We ran HSE06 on r2SCAN+rVV10 geometries on P42/nmc Hf0.5Zr0.5O2 with Se replacing 6.25% of the anions (fully relaxed, single Hf16Zr16O60Se4 SQS) (remark: the same calculation in r2SCAN+rVV10 missed its lab check; the tetragonal cell is distorted, and is tetragonal only on average) and found that its ΔE vs. Pca2_1 is 24.7 meV per formula unit.
When the reaction Zn-O + H2O → Zn-OH + H-O of one molecule with one Zn-O bond in amorphous phase of ZnSnO3 (one typical scissile bond of 2.06 Å, first coordination shell of the attacked Zn: 4 O, of the leaving O: 3 Zn, 1 Sn at 86°, 109° and 118° from the bond) is calculated with r2SCAN+rVV10 (remark: this method missed its lab check on reaction energies; a learned potential made the glass; other bonds change too; the search is unsure in glasses with a metal), the reaction free energy (25 °C, 1 bar of each gas) is 1.17 eV, the reaction free energy (400 °C, 1 bar of each gas) is 1.84 eV and the reaction free energy (900 °C, 1 bar of each gas) is 2.69 eV.
When rock-salt MgO:Sc with 4 Sc substituting for Mg and 2 Mg vacancies, 16 formula units (most favorable arrangement found, cell and ions relaxed, space group C2/m, referred to pseudo-cubic axes a ≤ b ≤ c) is calculated with DFT (LDA) (remark: the same calculation in r2SCAN+rVV10 missed its lab check), the soft-mode wavenumber along a is 364 1/cm, the frequency of the soft mode polarized along b is 364 1/cm, the soft-mode frequency along the c axis is 216 1/cm, the soft-mode fraction of the ionic dielectric constant along a is 0.16, the relative weight of the soft mode in the phonon part of the permittivity (E ∥ b) is 0.16 and the fraction of the c-axis ionic permittivity due to the soft mode is 0.17.
We ran DFT (r2SCAN) on a defect pair of an interstitial N atom and a missing Sc atom in Al2Sc (Fd-3m) (in a hole beside the vacant site) (remark: not checked against measurements) and found that its formation energy relative to that of another arrangement of the same pair is -0.29 eV, its relative formation energy of N (most stable site = 0) under extreme Al-rich conditions, at which a native defect forms at no energy cost is 0.87 eV, its relative formation energy of N (most stable site = 0) under extreme Sc-rich conditions, at which a native defect forms at no energy cost is 2.99 eV and its E_f − E_f,min for N sites at mid-range chemical potentials is 1.93 eV.
When the reaction O-H* + AlMe2(OiPr) → O-AlMe(OiPr)* + CH4 (first ligand exchange) on hydroxylated monoclinic ZrO2(-111), with 4.5 bridging OH per nm² (lateral cell size 1.33 nm²) is calculated with r2SCAN+rVV10 (remark: includes a rearrangement of the surface), the ZPE contribution to the adsorption energy of the intact reactant is 0.05 eV.
When Si on As's site in Al4Sb3As (P-43m) (an ordered alloy) is calculated with DD-RSH-CAM + a hydrogenic model with r2SCAN's band mass (remark: spin-orbit coupling matters here, and is left out; this method missed its lab check), the acceptor level (−/0) above Ev is 0.06 eV and the acceptor level (−/0) below Ec is 1.41 eV.
We ran PBEsol ΔSCF on r2SCAN+rVV10 geometries on a surface O atom (bonded to 5 Mg, and to Si of the adsorbate; 0.1 Å above the adsorbate-free surface's top heavy atom) beside intact adsorbed SiH3(NMe2) on bare MgO(100) (coverage 0.71 per nm²) (remark: its lab check passed, but had no case like this) and found that its binding energy Eb of the oxygen 1s level with respect to the vacuum level of the surface without adsorbates (calibrated to one measured line) is 535.48 eV and its ΔBE(O 1s) vs. the substrate peak is 1.44 eV.
We ran r2SCAN with HSE06 band edges on Pt on W's site in WO3 (P21/c) (remark: spin-orbit coupling matters here, and is left out; a charge may not be stable; less sure for a partly filled d or f shell; the host's gap is unsure) and found that its donor level (0/+) above Ev is 1.03 eV and its donor level (0/+) below Ec is 2.08 eV.
When a PtSe2 monolayer on a polar single-layer CuGaP2Se6 substrate (√3×√3-on-1×1 heterostructure, rotation angle θ = 30°, misfit strain in the polar layer, which is polarized away from the PtSe2 on its Cu-free side) is calculated with optB86b-vdW (remark: not checked against measurements), the valence band maximum of PtSe2 relative to that of the polar layer is 0.332 eV, the PtSe2 VBM with respect to the vacuum level below the polar layer is -5.287 eV, the CBM of PtSe2 relative to the CBM of the polar layer is 0.754 eV and the PtSe2 CBM referenced to the vacuum level on the polar-layer side is -4.024 eV.
When Re on Ga's site in β-Ga2O3 (C2/m) (charge +1, spin 3/2, on the Ga site with 6 O at a mean 2.00 Å, about Cs symmetry, nucleus: Ga with 4 O at 1.83 to 1.86 Å, 3.39 Å from the atom with the most spin, mean of 2 alike) is calculated with PBEsol on HSE06 geometries (remark: the isotropic part lacks core polarization), the Fermi contact term for ⁶⁹Ga is 29.4 MHz and the axial hyperfine coupling constant b of ⁶⁹Ga (with A∥ = a + 2b) is 1.39 MHz.
We ran RPBE at r2SCAN's lattice on a defect pair of Ag replacing Zn and an interstitial Li atom in ZnO (charge +1, Cs symmetry, local vibrational mode: the 3rd highest of 5, in a phonon gap) (remark: its lab check passed, but had no case like this) and found that its mode frequency (harmonic) is 365 1/cm.
We ran r2SCAN on r2SCAN+rVV10 geometries on a C atom (bonded to 3 H and O; one of 4 alike) of intact adsorbed Ti(OMe)4 on adsorbate-free Cu(111) (at a coverage of 1.14/nm²) (remark: the hole is probably overscreened in this small cell; a charge-transfer final state, so the main line may lie higher) and found that its atoms-in-molecules (AIM) charge on C with the core vacancy present and its charge counted is -0.59 e and its extra electrons in the adsorbate's Bader volumes with the core hole relative to the ground state (overestimate of charge transfer) is 0.69.
When the aqueous cleavage of the Si-H bond of Si(SiH3)(OH)2-H (a cluster model of silicon) by NH2O⁻ (3 further explicit waters, etchant at 1 mol/L, associative path) is calculated with r2SCAN-D4/SMD//B3LYP-D4 (remark: this method missed its lab check; a lower path may exist), the ΔG‡ at 25 °C (maximum rise in G from the reactants or any prior minimum) is 63.0 kJ mol⁻¹ and the log10 of the Eyring rate constant per bond (s⁻¹) at 25 °C and 1 M etchant is 1.8.
When the reaction C-C + HBr → C-Br + H-C of one molecule with one C-C bond in hydrogenated amorphous carbon with 36 atomic percent hydrogen (simulated as C96H54) (at one 1.58 Å bond picked for a low transition state, with the attacked C bonded to 4 C, and the leaving C to 1 H and 2 C at angles of 110° and 125° to the bond) is calculated with r2SCAN on r2SCAN+rVV10 geometries (remark: barely checked against measurements; the glass is a bond-switching model; probably about 0.2 eV too low, to judge by coupled cluster on molecules; the molecule is no longer intact at the start; a higher saddle may lie on the way), the barrier to reaction from the molecule's energetically most favourable state beside the bond is 1.85 eV.
When a C atom (in C3H7AlO; bonded to H, O and 2 C) of the adsorbed product of the step O-H* + O-AlMe(OiPr)* → (O)2Al(OiPr)* + CH4 (earlier: AlMe2(OiPr) monomer binds at O-H and loses Me as CH4) on surface-hydroxylated m-HfO2(-111) (2.3 OH_t and 2.3 OH_br per nm²) (at a coverage of 0.76/nm²) is calculated with HSE06 ΔSCF on r2SCAN+rVV10 geometries (remark: its lab check passed, but had no case like this; the product may have lower forms), the binding energy Eb of the carbon 1s level with respect to the vacuum level of the surface without adsorbates (calibrated to one measured line) is 291.55 eV.
We ran RPBE on an isolated Pt adatom at a close-packed step edge of W(110) (remark: the same calculation in r2SCAN+rVV10 missed its lab check on barriers) and found that its terrace migration energy for hopping, upper terrace is 0.577 eV, its energy barrier for hops parallel to the step, at its lower edge is 0.395 eV, its step-down diffusion barrier via the hopping mechanism, relative to the upper-edge site is 0.496 eV and its ES barrier for descent by hopping, E_saddle(step) − E_saddle(terrace) is 0.014 eV.
When the protonolysis reaction Mo(NH2)Cl3(g) + NH3(g) → Mo(NH2)2Cl2(g) + HCl(g) is calculated with r2SCAN-D4//ωB97X-D3(BJ) (remark: the same calculation in ωB97M-V missed its lab check on transition metals' reaction enthalpies), the ΔH of reaction at 298 K is 58.6 kJ mol⁻¹.
When a freestanding 1.96 nm thick membrane with (0001) surface orientation, made of Ta2N (P-3m1) (12-atomic-layer slab, both surfaces Ta-terminated, unrelaxed spacing of 1.26 Å to the subsurface N layer, T = 300 K, transport along [11-20]) is calculated with PBEsol on rescaled r2SCAN geometries (remark: not checked against measurements), the Sharvin conductance per unit width with EF shifted by -0.2 eV is 16.5 G₀/nm, the Sharvin conductance per unit width with EF shifted by -0.1 eV is 16.5 G₀/nm, the Sharvin conductance per unit width with EF shifted by +0.1 eV is 15.3 G₀/nm and the Sharvin conductance per unit width with EF shifted by +0.2 eV is 15.4 G₀/nm.
When SiC (F-43m) ([111] compression with full transverse and shear relaxation) is calculated with DFT (r2SCAN), the lateral strain ε_lat normal to the plane containing the load axis and [1-10] at 0.8% longitudinal compressive strain is 0.1 %, the lateral strain ε_lat normal to the plane containing the load axis and [1-10] at 2% longitudinal compressive strain is 0.2 %, the lateral strain ε_lat normal to the plane containing the load axis and [1-10] at 4% longitudinal compressive strain is 0.4 %, the lateral strain ε_lat normal to the plane containing the load axis and [1-10] at 6% longitudinal compressive strain is 0.7 %, the lateral strain ε_lat normal to the plane containing the load axis and [1-10] at 8% longitudinal compressive strain is 1.0 % and the lateral strain ε_lat normal to the plane containing the load axis and [1-10] at 10% longitudinal compressive strain is 1.3 %.
We ran RPBE ΔSCF on r2SCAN+rVV10 geometries on a C atom (in C14H20HfO; bonded to H, 2 C and Hf, and to Mo of the surface) of reacted Hf(MeCp)2Me(OMe) (rearranged) on bare Mo(110) (coverage 0.65 per nm²) (remark: its lab check passed, but had no case like this; other products may be lower) and found that its EB(C 1s) (EF = 0, calibrated to one experimental line) is 284.55 eV.
When a Zn atom (bonded to 4 O; 3.76 Å from the defect) at an O vacancy (charge +2; the missing O was bonded to 4 Zn; nearest metals Zn at 1.9 Å, Zn at 2.1 Å, Zn at 2.4 Å, Zn at 2.9 Å and Zn at 2.9 Å) in amorphous ternary oxide containing indium and zinc in a mole ratio of 1 to 3 is calculated with HSE06 on r2SCAN geometries (remark: such values missed their lab check; a learned potential made the glass), the zinc-67 quadrupolar coupling C_Q is -12.9 MHz.
When interstitial O near the interface of amorphous HfO2 on amorphous InGa3Zn2O8 (0.1 Å into the amorphous HfO2 from interface 2, bonded to 1 Hf + 2 O at charge +2, bonded to 2 Hf + 1 In at charge -2) is calculated with hybrid DFT (HSE06) (remark: one site in one model), the net spin magnetic moment in charge state +2 is 0.00 μB, the distance from the O atom to its nearest bonded neighbour, O, charge state +2 is 1.399 Å and the Q(O) from IAO analysis, charge state +2 is 0.00 e.
When the gas-phase protolysis Cu(hfac)(cod) + HI → Cu(cod)I + Hhfac (Hhfac: hexafluoroacetylacetone (enol), cod: 1,5-cyclooctadiene, hfac: hexafluoroacetylacetonate) is calculated with ωB97M-V//ωB97X-D3(BJ) (remark: this method missed its lab check on transition metals' reaction enthalpies), the ΔH of reaction at 298 K is -11.3 kJ mol⁻¹, the reaction Gibbs energy ΔrG at 100 °C and 1 bar is -30.6 kJ mol⁻¹, the reaction Gibbs energy ΔrG at 200 °C and 1 bar is -35.9 kJ mol⁻¹, the reaction Gibbs energy ΔrG at 300 °C and 1 bar is -41.1 kJ mol⁻¹ and the reaction Gibbs energy ΔrG at 400 °C and 1 bar is -46.1 kJ mol⁻¹.
We ran LAK on r2SCAN geometries on a Ga atom (bonded to 4 O at 1.83 to 1.90 Å) (the 3rd highest in coupling of 3 such) in amorphous ternary oxide containing gallium and zinc in a mole ratio of 2 to 1 (undefected host, quenched structure no. 6) (remark: such values missed their lab check; a learned potential made the glass) and found that its gallium-71 quadrupolar coupling C_Q is -16.1 MHz.